DFT results

Task: estimate the RPBE//r2SCAN+rVV10 result for the reaction O-H* + O-Mg(EtCp)* → (O)2Mg* + EtCpH (later ligand exchange; following O-H* + Mg(EtCp)2 → O-Mg(EtCp)* + EtCpH; the grafted Mg is bonded to one O and one OH of the surface) on amorphous SiO2 with a surface OH density of 4.1 nm⁻² (1.45 nm² cell) (remark: r2SCAN+rVV10 missed its lab check on barriers; one patch of a glass that a learned potential made).
Answer: activation energy, taken as the largest minimum-to-saddle rise 0.67 eV, activation barrier for the reverse reaction, starting from the adsorbed products 0.35 eV and overall barrier for reaction and desorption, taken as the largest uphill energy difference from any earlier to any later state 0.98 eV